Calculated properties

MoI₄/SiH₄ thermal ALD of MoSi₂ on Mo/Si-terminated tetragonal MoSi₂(110) (doses: 10 Pa for 2 s then 100 Pa for 10 s, with 5 s purges) was studied in a mean-field microkinetic model on RPBE//rev-vdW-DF2 (worse than guessing on published processes) (remark: this model missed its lab check; growth from the precursor alone may be false; a dose's limit may be the assumed depth at some temperatures), where its ALD window lower temperature limit, 50–400 °C scan equals 250 °C and its upper temperature limit of the ALD window (scanned from 50 to 400 °C) equals 350 °C.
Within a mean-field microkinetic model on r²SCAN+rVV10//rev-vdW-DF2 (worse than guessing on published processes), thermal ALD of Ni onto the Ni(111) surface, Ni(CH2CHCH2)Cp pulse then H₂O₂ pulse (doses: 10 Pa for 2 s then 100 Pa for 10 s, with 5 s purges) (remark: this model missed its lab check; the model has no sink for the precursor's carbon, so any that stays limits growth) is found to have an ALD window lower temperature limit, 50–400 °C scan of 275 °C.
thermal atomic layer deposition of Co on Co(0001) from CoCl₂ and SiH₄, with CoCl₂ dosed first (doses: 10 Pa for 2 s then 100 Pa for 10 s, with 5 s purges) was studied in a mean-field microkinetic model on rev-vdW-DF2 (worse than guessing on published processes) (remark: this model missed its lab check; growth may be false or begin too cold, as the functionals may put it too far downhill; some by-products' volatility is assumed; the precursor would condense; the film may be impure; near this end, growth may be false, as a reactant would probably just condense), where its ALD window lower temperature limit, 50–400 °C scan equals 75 °C.